Computed values

Within DFT (LDA), Hf3Co (Pm-3n) is found to have a mean density of states in a window of roughly ±0.4 eV centred on EF of 1.335 states/eV per atom.
Within TM, a C-for-N substitution (C(N)) (site 2 of 5) in orthorhombic Zr₃Ti₅N₈ (F222) (1 in 16) is found to have a mean density of states in a window of roughly ±0.4 eV centred on EF of 0.413 states/eV per atom.
A neutral Se vacancy (next to 1 Sn and 2 Ti) in TiSn2PtSe8 (P2/m) (24-atom cell) was studied in DFT (LDA), where its mean density of states in a window of roughly ±0.4 eV centred on EF equals 0.242 states/eV per atom.
Within DFT-PBEsol, neutral Hf on the Al site (Hf(Al)) in monoclinic Hf₆MoAl (C2/m) (32-atom cell) is found to have a mean density of states in a window of roughly ±0.4 eV centred on EF of 1.082 states/eV per atom.
A neutral Ta interstitial (Taᵢ) in monoclinic Cs₂TaF₂Br₄ (C2/m) (36-atom cell) was studied in r2SCAN+SOC, where its mean density of states in a window of roughly ±0.4 eV centred on EF equals 0.287 states/eV per atom.
A W-for-Zr substitution (W(Zr)) in tetragonal Co₂ZrSi₂ (I4/mmm) (1 in 5) was studied in DFT-r2SCAN, where its mean density of states in a window of roughly ±0.4 eV centred on EF equals 0.502 states/eV per atom.
Within r2SCAN+D3(BJ), tetragonal Ca₂Cu₃ZnGe₄ (P4̄m2) is found to have a mean density of states in a window of roughly ±0.4 eV centred on EF of 0.301 states/eV per atom.
Within r2SCAN+D3(BJ), an I-for-Se substitution (I(Se)) (site 2 of 3) in trigonal TaWSSe₃ (P3̄m1) (1 in 18) is found to have a mean density of states in a window of roughly ±0.4 eV centred on EF of 0.313 states/eV per atom.
An In-for-Sn substitution (In(Sn)) (site 2 of 2) in tetragonal MgSn₃ (I4/mmm) (1 in 24) was studied in DFT-HSE06, where its mean density of states in a window of roughly ±0.4 eV centred on EF equals 0.437 states/eV per atom.
rhombohedral Al₄N₂PAs (R3m) was studied in DFT-r2SCAN, where its mean density of states in a window of roughly ±0.4 eV centred on EF equals 0.075 states/eV per atom.
Within DFT-r2SCAN, Mg4Pd2GaAl (P-6m2) (remark: doubtful) is found to have a mean density of states in a window of roughly ±0.4 eV centred on EF of 0.262 states/eV per atom.
Within DFT-r2SCAN, Ag7AuGe2Sb (Cm) is found to have a mean density of states in a window of roughly ±0.4 eV centred on EF of 0.307 states/eV per atom, an arithmetic mean of the Voigt and Reuss shear moduli of 15.48 GPa, a Hill Young's modulus EH of 43.98 GPa, a ν_VRH of 0.420, a longitudinal wave speed cL in a polycrystal of 3.338 km s⁻¹ and a transverse sound velocity vt of the polycrystalline aggregate of 1.239 km s⁻¹.
A Cd-for-Ag substitution (Cd(Ag)) in trigonal Ba₂Ag (P3̄m1) (1 in 9) was studied in HSE03, where its mean density of states in a window of roughly ±0.4 eV centred on EF equals 1.013 states/eV per atom.
Within DFT-r2SCAN, Ag3Al (P4/mmm) is found to have a mean density of states in a window of roughly ±0.4 eV centred on EF of 0.253 states/eV per atom.
cubic CaAg₄Bi (F4̄3m) was studied in DFT-PBEsol, where its mean density of states in a window of roughly ±0.4 eV centred on EF equals 0.339 states/eV per atom.
A Sb-for-Te substitution (Sb(Te)) in monoclinic TaPt₂Se₅Te (Cm) (1 in 6) was studied in SG4 (remark: doubtful: the cells may differ in a second way, such as a distortion that only some of them made, so their differences needn't come from the stated change), where its mean density of states in a window of roughly ±0.4 eV centred on EF equals 0.261 states/eV per atom.